the reaction Ru(cyclo[C(C(CH3)2)CHCHC(CH3)CHCH])* → Ru* + cyclo[C(C(CH3)2)CHCHC(CH3)CHCH]* on Ru(0001) by RPBE//rev-vdW-DF2 (remark: the barrier may be too low, as DFT didn't follow the whole path) => activation energy from the adsorbed reactant 0.58 eV
the reaction CH2CCH* → CHCCH* + H* on Mo(111) by RPBE//rev-vdW-DF2 => activation energy from the adsorbed reactant 0.74 eV